| Formula | Space group | Case | Functional | Remark | E<sub>form</sub> [eV] |
|---|---|---|---|---|---|
| Sc<sub>3</sub>Co<sub>2</sub>Al<sub>4</sub> | P-6, no. 174 | neutral cobalt on the aluminum site (CoAl) (11-fold site), 27-atom cell, from the pure elements | MACE-MPA-0 (machine-learned potential) | - | 0.5 |
| Nb<sub>6</sub>Si<sub>5</sub> | C2/c, no. 15 | neutral niobium monovacancy (VNb) (5-fold site), 44-atom cell, Si-rich | hybrid DFT (HSE06) | doubtful: it includes the strain energy of another functional's geometry | 1.6 |